harmonic transition-state theory on r2SCAN+rVV10//rev-vdW-DF2 run on surface reaction Ti(NH)I3_ads → Ti(NH)I2_ads + I_ads on TiN(100), N/Ti termination (remark: the same calculation in rev-vdW-DF2 missed its lab check on barriers) finished: log10 of the rate constant of the forward reaction in s⁻¹ at 200 °C = 7.6, log10 of the rate constant of the forward reaction in s⁻¹ at 300 °C = 8.5, log10 of the rate constant of the forward reaction in s⁻¹ at 400 °C = 9.1, log10 of the backward rate constant in site⁻¹ s⁻¹ at 300 °C and unit coverages = 10.6
harmonic transition-state theory on RPBE//rev-vdW-DF2 run on elementary step Mo(OH)* + * → MoO* + H* on Mo(321) finished: log10 of the rate constant of the forward reaction in s⁻¹ at 200 °C = 5.5, log10 of the rate constant of the forward reaction in s⁻¹ at 300 °C = 6.8, log10 of the rate constant of the forward reaction in s⁻¹ at 400 °C = 7.8, log10 of the backward rate constant in site⁻¹ s⁻¹ at 300 °C and unit coverages = -4.4